{"compound": "excess fluorine atom in a-Al₆₀Ti₄₀", "system": "in one cell, at the most stable site, with nearby atoms Ti 2.05, Ti 2.05, Ti 2.11, Ti 2.14 Å away", "method": "DFT (r2SCAN)", "remark": "a learned potential made the glass", "vibration frequency of the softest of the three fluorine modes in a static host [cm^-1]": 237, "F vibrational frequency (host atoms fixed, middle of three modes) [cm^-1]": 340, "ω_max of the three F vibrational modes in the frozen-host approximation [cm^-1]": 394}
{"compound": "reaction Ru(CH2CHCH2)2(cod)* → Ru(CH2CHCH2)2* + cod* on Ru(0001) precovered with 7.5 NH per nm²", "system": "1.59 nm² cell, cod: 1,5-cyclooctadiene", "method": "rev-vdW-DF2", "remark": "this method missed its lab check on clean surfaces' barriers; the layer has a lower arrangement that the search missed", "reaction barrier measured from the adsorbed reactant [eV]": 2.46, "saddle-point energy with respect to the gaseous reactant [eV]": 1.65}
{"compound": "gas-phase CH₄ activation by Mo(C₆H₆)(CO)₂ through oxidative addition to yield MoH(C₆H₆)(CH₃)(CO)₂", "method": "ωB97M-V//ωB97X-D3(BJ)", "remark": "this method missed its lab check on activation energies; part of the path wasn't followed, so the barrier may be higher", "ΔH‡(298 K) relative to separated reactants on the singlet surface [kJ/mol]": 36.9}
{"compound": "a-Ga-Zn-O (cation ratio Ga:Zn = 2:1)", "system": "Zn atom (bonded to 4 O; 2.31 Å from the defect) at interstitial H (charge -1; as a hydroxyl; nearest metals Zn at 2.3 Å, Ga at 2.4 Å, Zn at 2.9 Å, Ga at 2.9 Å and Ga at 3.1 Å)", "method": "DFT (r2SCAN)", "remark": "not checked against measurements; a learned potential made the glass; metals trap two of the electrons; includes a lasting rearrangement of the glass; without the cell's charged background, about 0.2 eV higher per unit of positive charge; with the core hole its sign may differ", "ΔEB(Zn 1s, initial state) with respect to the pristine-film Zn average [eV]": -0.41, "defect-induced initial-state shift in the Zn 1s binding energy of the same atom [eV]": -0.44}
{"compound": "the reaction MoF6* + Zn* → MoF5* + ZnF* on Mo(110) precovered with 14.3 Zn per nm²", "system": "1.12 nm² cell", "method": "RPBE//rev-vdW-DF2", "remark": "the barrier may be too low, as DFT didn't follow the whole path; DFT didn't follow the whole path", "barrier height from the separately adsorbed reactants [eV]": 0.56}
{"compound": "Mg adatom on free-standing O-doped 1H-MoSe₂ monolayer (one upper-face Se replaced by O)", "method": "HSE06+rVV10 on r2SCAN+rVV10 geometries", "remark": "the same calculation in r2SCAN+rVV10 missed its lab check", "E_sheet + E_free atom − E_sheet+atom at the most stable site [eV]": 1.11, "transition-state energy for penetration relative to the free atom [eV]": 2.54, "energy change from an adatom on the pristine sheet to the most stable site [eV]": -0.72, "energy difference between the penetration transition state and an adatom on the pristine sheet, positive if the transition state is higher [eV]": 2.93}
{"compound": "isolated AlN(100) slab of 8 cation planes built from the B1 (Fm-3m) phase", "system": "2×2 cell, with 2 H2O taken up on each face per 32 Å² cell", "method": "r2SCAN+rVV10", "remark": "not checked against measurements; it may have no barrier to the lower form; only metastable", "interlayer spacing between cation layers 1 and 2 (numbered from the surface, averaged over both faces) [angstrom]": 2.395, "interlayer spacing between cation layers 2 and 3 (numbered from the surface, averaged over both faces) [angstrom]": 2.020, "interlayer spacing between cation layers 3 and 4 (numbered from the surface, averaged over both faces) [angstrom]": 2.013, "interlayer spacing between cation layers 4 and 5 (numbered from the surface, averaged over both faces) [angstrom]": 2.015}
{"compound": "amine-functionalized monoclinic HfO₂(001) bearing 3.8 bridging NH₂ and 3.8 bridging OH groups per square nanometer", "system": "surface N atom (bonded to 2 H and Hf, and to Hf of the adsorbate; donating an H bond to O; 0.6 Å above the adsorbate-free surface's top heavy atom) beside reacted Hf(NMe2)4 (turned into C8H25HfN4 (with H from the slab, on N and O)), coverage 0.95 per nm²", "method": "r2SCAN ΔSCF on r2SCAN+rVV10 geometries", "remark": "its lab check passed, but had no case like this; the surface is metastable, as it has a lower form; other products may be lower", "N 1s binding energy (referenced to the vacuum level of the adsorbate-free surface, calibrated to one measured line) [eV]": 402.10}